Calculated properties

C15H13Cl3LuN3O (space group P-1); r²SCAN+rVV10; Bader partial charge averaged over N sites: -1.35 e; Bader partial charge averaged over H sites: 0.18 e; Bader partial charge averaged over Lu sites: 2.18 e; Bader partial charge averaged over C sites: 0.20 e; Bader partial charge averaged over O sites: -1.26 e; Bader partial charge averaged over Cl sites: -0.75 e
orthorhombic La$_{3}$Fe$_{2}$Sn$_{7}$ (space group Cmmm); r²SCAN; PDOS(E$_{F}$) of lanthanum 5d orbitals per eV per atom of La: 0.53; PDOS(E$_{F}$) of lanthanum 4f orbitals per eV per atom of La: 0.11; PDOS(E$_{F}$) of iron 3d orbitals per eV per atom of Fe: 0.95; PDOS(E$_{F}$) of tin 5s orbitals per eV per atom of Sn: 0.058; PDOS(E$_{F}$) of tin 5p orbitals per eV per atom of Sn: 0.29
cubic Fr$_{2}$KYF$_{6}$ (space group Fm$\bar{3}$m); r²SCAN; average atomic basin volume of francium from Bader analysis: 40.0 Å³; average atomic basin volume of potassium from Bader analysis: 18.4 Å³; average atomic basin volume of yttrium from Bader analysis: 12.1 Å³; average atomic basin volume of fluorine from Bader analysis: 17.4 Å³
tetragonal ScZrCoRu (space group P4mm); r²SCAN; highest pure quadrupole resonance frequency of ruthenium: 5.64 MHz
tetragonal Cu$_{4}$Au$_{4}$Sn (space group I4/m); r²SCAN; PDOS(E$_{F}$) of copper 3d orbitals per eV per atom of Cu: 0.12; PDOS(E$_{F}$) of gold 5d orbitals per eV per atom of Au: 0.10; PDOS(E$_{F}$) of tin 5s orbitals per eV per atom of Sn: 0.083; PDOS(E$_{F}$) of tin 5p orbitals per eV per atom of Sn: 0.56
rhombohedral NiPd$_{4}$ (space group R$\bar{3}$m); r²SCAN; n(Ni 3d) per atom summed over filled states: 8.6; occupied Ni 3d band center relative to the Fermi level: -2.30 eV; n(Pd 4d) per atom summed over filled states: 9.3; occupied Pd 4d band center relative to the Fermi level: -2.69 eV
orthorhombic Zr$_{2}$Pt (space group Pnma); r²SCAN; average atomic basin volume of zirconium from Bader analysis: 15.7 Å³; average atomic basin volume of platinum from Bader analysis: 31.2 Å³
paraelectric LiNbO3 (space group R-3c); r²SCAN; energy above hull (E$_{hull}$): 32 meV/atom; E$_{coh}$: 6.07 eV atom⁻¹; density: 4.62 g cm⁻³ [experiment: LiNbO3 (R3c): density 4.7 g/cm³ (single crystal, Li-deficient)]